Calculated properties

[rev-vdW-DF2//r2SCAN+rVV10] initially bare α-Al2O3(0001), after replacing 10.2 O per nm² by S, surface unit cell of 1.37 nm² (remark: a rebuilt layer, which a real surface needn't reach): vacuum level offset between the modified and unmodified surfaces (modified minus unmodified), referenced to the bulk-like region of the slab = 2.08 eV
[optB88-vdW on rev-vdW-DF2 geometries] clean NiAl(110) surface, ordered monolayer of the phosphonic acid C6H7O3P (R-PO(OH)2 → RPO3* + H2, R = phenyl) (remark: not checked against measurements; a small difference, which magnifies errors; at one density or more, the molecules pull a cation off the surface, and may etch it): ΔE_rxn per additional molecule for a coverage change from 3.46 to 4.33 nm⁻² (exothermic if negative) = -0.4 eV
[optB88-vdW//rev-vdW-DF2] reaction TiCp2* → Ti(Cp)* + (Cp)* on Si/Ti-terminated C54-TiSi2(131) (axes a < b < c) (remark: this method puts whole depositions too far uphill; an adsorbate's ring lies on the surface, and has nearly left its metal): energy change of the surface reaction, each species adsorbed on its own = -0.17 eV
[r2SCAN+rVV10] Si(100)-(2×1), with one OH and one H on each dimer, and every OH on the same side of the row, band of the antisymmetric Mo-O stretch of O bonded to Mo and Si (mixed with the Si-O stretch of O bonded to Mo and Si; one mode per cell) at the reacting site after the step O-H* + O-MoO2Cl* → (O)2MoO2* + HCl (earlier: MoO2Cl2 binds at O-H and loses Cl as HCl), 1.2 nm² cell (remark: the product may have lower forms): ω_harm = 627 1/cm, harmonic frequency ω of the deuterated analog (D for H) = 627 1/cm